DFT results

Task: estimate the DFT-r2SCAN result for Zn₂(BO₃)Cl (R3̄c).
Answer: CBM effective mass 0.49 m_e

Q: What does r²SCAN+U give for Fe₅P₆TeO₂₄ (P1)?
A: The CBM effective mass is 2.60 m_e.

Task: estimate the r²SCAN+U result for Co₂IO₆ (P2/m).
Answer: CBM effective mass 5.00 m_e

Q: What does DFT-r2SCAN give for K2Sb2(SO4)F6 (P21/c)?
A: The CBM effective mass is 3.70 m_e.

Task: estimate the r²SCAN+rVV10 result for AgTeO4 (P2/m).
Answer: CBM effective mass 2.60 m_e

Q: What does r²SCAN+U give for CoGaAlO₄ (P4₁22)?
A: The CBM effective mass is 0.40 m_e.

Q: What does r²SCAN+rVV10 give for AuI (P4₂/ncm)?
A: The CBM effective mass is 0.48 m_e.

Task: estimate the r²SCAN+U result for Ca₃V₅O₁₂ (C2/c).
Answer: CBM effective mass 7.10 m_e